Within r2SCAN meta-GGA, In on the Ba site in tetragonal TiBaO₃ (space group P4mm) (remark: the perfect host is probably unstable at 0 K) is found to have a nearest-neighbor In-O distance (charge state +1) of 2.18 Å, a distance of the In atom from the lattice site, charge +1 of 0.76 Å, a nearest-neighbor In-O distance (charge state 0) of 2.29 Å and a distance of the In atom from the lattice site, charge 0 of 0.60 Å.
Within r2SCAN+rVV10, an unsupported 5-cation-layer (111) slab cleaved from ferroelectric o-HfO₂ (Pca21) (polar axis [001], HF-covered surfaces (4 HF/45 Å² each)) (remark: the same calculation in HSE06 missed its lab check; some molecules are loosely bound and turn easily; sensitive to the arrangement of H; the k-mesh can miss a band edge) is found to have a bulk-referenced IP on the positive side of the polarization of 6.42 eV and an IP (bulk VBM, P⁻ surface) of 9.04 eV.
Within optB88-vdW//rev-vdW-DF2, the reaction cyclo[CH2CHCHCHCHCH]* → C6H6* + H* on Mo(111) (remark: not checked against measurements) is found to have a surface reaction energy ΔE, each adsorbate in its own cell of -0.53 eV.
Interstitial As in diamond cubic Si (space group Fd3̄m) (total magnetic moment 1 μB for q = 0 and 0 μB for q = -1) was studied in HISS (remark: other motions may carry the capture; one vibration describes it poorly; such barriers missed their lab check, and real ones can be far lower), where its electron capture barrier from Marcus theory (initial charge state 0) equals 0.11 eV and its nonradiative hole capture barrier in the Marcus approximation, charge state -1 before capture equals 1.36 eV.
Within rev-vdW-DF2//r2SCAN+rVV10, HF adsorbed on chlorinated α-Al2O3(0001), with 5.1 terminal Cl and 5.1 bridging OH per nm² (molecular adsorption, coverage 0.73 nm⁻²) (remark: not checked against measurements) is found to have an adsorption energy (negative if bound) of -0.44 eV.
SiClI₃* → SiI₃* + Cl* on the Si-terminated C54-TiSi₂(111) surface was studied in RPBE//rev-vdW-DF2 (remark: only an estimate, as no saddle converged; the reactant is unbound in this method, so this means little), where its Ea from the adsorbed reactant equals 0.43 eV.
the gas-phase dissociative electron attachment e⁻ + BCl2(OtBu) → BCl(OtBu)⁻ (as loosely held pieces) + Cl was studied in PBE0-D3(BJ)//ωB97X-D3(BJ) (remark: not checked against measurements), where its thermochemical threshold Eth(0 K) equals 4.00 eV.
Within r2SCAN meta-GGA, interstitial H atom in the vicinity of the a-HfO₂/a-SiO₂ interface (site in a-SiO₂ at 0.5 Å from interface no. 2, bound to 1 O in the +1 state and to 1 Si in the -1 state) (remark: one site in one model; the H stays a proton, with its electrons on the stack's own atoms; the same calculation in HSE06 missed its lab check) is found to have a defect effective U parameter centered on charge state 0 of -3.01 eV.